| compound | space group | method | result |
|---|---|---|---|
| PbAs2Se4 | R-3m | r²SCAN+rVV10 | ΔE_hull 70 meV atom⁻¹; E_coh 3.08 eV atom⁻¹; density 6.51 g/cm3; formation energy per atom including spin-orbit coupling -0.192 eV atom⁻¹ |
| Cs2AgCeCl6 | Fm-3m | r²SCAN+U | calculated energy gap 2.09 eV |
| Y3Pd12Bi | P4/mmm | r²SCAN | density of states at the Fermi level 0.28 per eV per atom |
| Ba2Sc2O5 | C2/c | r²SCAN | average Bader charge of Ba 1.55 e; average Bader charge of Sc 1.97 e; average Bader charge of O -1.41 e |
| ZrNi5Si | P4/mmm | r²SCAN | elastic tensor component C11 263 GPa; elastic tensor component C12 153 GPa; elastic tensor component C13 142 GPa; elastic tensor component C33 268 GPa; elastic tensor component C44 75.2 GPa; elastic tensor component C66 76.9 GPa |
| Pd4AlSb | Pnma | r²SCAN | Pd–Al nearest-neighbor distance 2.51 Å; Pd–Sb nearest-neighbor distance 2.56 Å |
| CsLiBaF4 | Cmcm | r²SCAN | V/N 17.0 Å³/atom |
| LiEu2Al(CN2)4 | C2/c | r²SCAN | me* along [101] 0.49 mₑ; me* along [10−1] 1.3 mₑ; electron effective mass along b 3.8 mₑ |